First-principles data

## a Si dangling bond (backed by three C) with added F near the interface of SiO2 on the polar faces of 4H-SiC, 0.8 Å into the 4H-SiC from interface 1, the Si face, (0001), of 4H-SiC against SiO2
r2SCAN meta-GGA results
remark: one site in one model; shallow levels aren't counted; a lower structure may be missing
stable charge state q for all Fermi levels in the 4H-SiC gap: 0.00 e